First-principles data

HSE06 predicts that Fe1 O4 Sb1 (Cmmm) has a calculated energy band gap of 2.4 eV.
HSE06 predicts that the (11-20) facet of Al1 Cu1 Se2 (R3m) (d_slab = 9.9 Å) has a calculated energy band gap of 1.3 eV. Experimentally, bulk Al1 Cu1 Se2 (I-42d) has a band gap of 2.7 eV.
SCAN predicts that Al1 As1 In1 Sb1 (Pmn21) has a calculated energy band gap of 0.6 eV.
r2SCAN predicts that the (110) surface of Pb2CdSnTe4 (P4mm) (9.5 Å film) has a calculated energy band gap of 0.4 eV.
HSE06 gives the (100) facet of Ge2 Hf1 Ta2 Ti1 (I4mm) (d_slab = 5.7 Å) a calculated energy band gap of 0.0 eV.
HISS gives a (010) film of Ge3 O4 (≈12-Å-thick layer) a calculated energy band gap of 2.9 eV.
PBEsol gives the (110) facet of Co1 Ga1 Zr2 (P21/m) (d_slab = 9.1 Å) a calculated energy band gap of 0.0 eV.
HSE12s gives the (100) surface of Zr6PdIn (I4/mmm) (8.8 Å film) a calculated energy band gap of 0.0 eV.
HSE06 predicts that the (110) facet of Ag1 Cu2 Pt1 (P4/mmm) (d_slab = 5.9 Å) has a calculated energy band gap of 0.0 eV.
HSE06 predicts that the (110) surface of AgBi2F8 (C2/m) (10.5 Å film) has a calculated energy band gap of 0.0 eV.
HISS gives Au3 Bi1 Sn3 (R-3) a calculated energy band gap of 0.0 eV.
PBEsol predicts that Al1 Cu4 Ga3 O8 (C2/m) has a calculated energy band gap of 1.2 eV.